First-principles data

We ran DFT-PBEsol on the band of the antisymmetric deformation of SiH3 bonded to Ge (mixed with the antisymmetric deformation of SiH3 bonded to Si; 2 modes per cell) at the reacting site after the step Si2H6(g) → SiH3* + SiH3* (at neighbouring atoms of two dimers in one row (bare Si and bare Ge)) on Si(001)-(2×1):H surface (termination intact outside the sites involved) (2.4 nm² supercell) (remark: not checked against measurements; the product may have lower forms) and found that its IR intensity per cell with the field normal to the surface is 0.3 km/mol. We ran r2SCAN+rVV10 on the band of the O-H stretch of weakly hydrogen-bonded OH bonded to Si (2 modes per cell) at the reacting site before the step O-H* + SiMe2(NMe2)2 → O-SiMe(NMe2)2* + CH4 on (101) surface of α-cristobalite SiO2 with 4.9 Q³ silanols/nm² (1.6 nm² supercell) (remark: not checked against measurements) and found that its IR intensity per cell with the field normal to the surface is 35 km/mol. When the band of the scissor of NH2 bonded to Si (3 modes per cell) at the reacting site before the step N-H* + Si(nPr)Cl3 → N-Si(nPr)Cl2* + HCl on β-Si3N4(0001) functionalized with NH2 at 6.0/nm² and NH at 6.0/nm² (1.5 nm² supercell) is calculated with r2SCAN+rVV10 (remark: not checked against measurements), the IR intensity per cell with the field normal to the surface is 90 km/mol.